DFT results

formula, system, method, remark, nuclear quadrupole coupling constant C_Q of ¹⁷O [MHz]
amorphous InGaZnO4 (cooled at 3 K/ps), "O atom (bonded to 2 In, 1 Ga and 1 Zn at 2.04 to 2.19 Å), defect-free, quenched sample 5", r2SCAN with semicore states, "such values missed their lab check; a learned potential made the glass; the sign means little, as η is near 1", -2.66